With r2SCAN+rVV10 with independent particles and HSE06's gap, we obtain for Rb2AgRhCl6 (P-3m1) a νd of 17.8, a spread in the absorption edge across light polarizations of 0.25 eV, a high-frequency dielectric constant ε∞ in the independent-particle approximation of 3.46, a maximum theoretical power conversion efficiency (PCE) of a solar absorber layer 500 nm thick of 4.2 % and a linear absorption coefficient at a wavelength of 589 nm of 0.00 per μm.